Calculated properties

crystal & system & method & remark & shift in adsorption energy vs. the clean surface (positive if weaker) [eV] \\
\hline
CH₃CH₂OH on CH₂CHCH₂/Rh(111) at a precoverage of 3.0 CH₂CHCH₂/nm² & 1.01 nm² cell & r2SCAN+rVV10//rev-vdW-DF2 & the same calculation in rev-vdW-DF2 missed its lab check on clean surfaces; the slab's lower magnetic state isn't used; it binds differently on the clean surface & 0.22 \\